Computed values

PBEsol on HSE06 geometries predicts that a defect pair of an indium substitutional on hafnium and a niobium substitutional on hafnium in monoclinic HfO₂ (charge +1, spin 1/2, about C1 symmetry, nucleus: O with 3 Hf at 2.04 to 2.19 Å, 2.71 Å from the atom with the most spin) (remark: the sign means little, as η is near 1) has a C_Q(¹⁷O) of -1.48 MHz.